First-principles data

r²SCAN on HSE06 geometries run on wurtzite ZnO (space group P63mc), complex formed by a Zn vacancy defect and Ga replacing Zn, charge 0, spin 1/2, about C1 symmetry, nucleus: Zn with 4 O at 1.92 to 2.01 Å, 2.01 Å from the atom with the most spin finished: ⁶⁷Zn electric quadrupole coupling e²qQ/h = 10.8 MHz, spin density integrated over the atom's Voronoi cell = 0.015 electrons
DD-PBE0 on HSE06 geometries run on InGaZnO4 (space group P2/m), Sn on In's site next to Zn on Ga's site, Ga and Zn ordered in rows, charge +1, spin 1/2, on the In site with 6 O at a mean 2.19 Å, about Cs symmetry, nucleus: Zn with 5 O at 1.96 to 2.19 Å, 2.07 Å from the atom with the most spin, mean of 2 alike finished: ⁶⁷Zn electric quadrupole coupling e²qQ/h = 19.1 MHz, spin density integrated over the atom's Voronoi cell = -0.002 electrons